Simulation summary

Compound, Symmetry, System, Theory, In acceptor level above the valence band maximum [eV], Energy separation between the deepest defect level and the nearest band edge [eV]
GeAs, #176, In_Ge, "r2SCAN, against HSE06's band edges", 0.51, 0.51